DFT results

At the PBEsol+D3(BJ) level, a nanosheet of SnSb₂Se₂Te₂ in R3m (1 ML) (remark: doubtful) shows an ionization potential of 5.08 eV.
According to rev-vdW-DF2, a nanosheet of ordered Sn₀.₅Ge₀.₅Se in P2₁/m (2-layer slab) has an ionization potential of 4.90 eV.
At the AM05 level, a nanosheet of Bi₂Sb₂SeSTe₄ (remark: doubtful) shows an ionization potential of 5.80 eV.
According to WC, a (101̄0)-cut slab of ZnTe (t ≈ 11 Å, outermost Te atoms replaced with S) has an ionization potential of 5.41 eV.
At the DFT-PBE level, the (001) surface of rutile GeO2 in P42/mnm (4.3 Å film) shows an ionization potential of 6.65 eV.
At the DFT-HSE06 level, an Al₂BaTe₄(100) slab in I422 (4.2 Å slab) shows an ionization potential of 5.81 eV.
At the r²SCAN+D3(BJ) level, a nanosheet of BiSbSeTe₂ in R3m (1 ML) (remark: doubtful) shows an ionization potential of 5.25 eV.
At the HSE06@PBE level, an orthorhombic MgGeN₂(100) slab in Pna2₁ (13.7 Å slab) shows an ionization potential of 5.76 eV.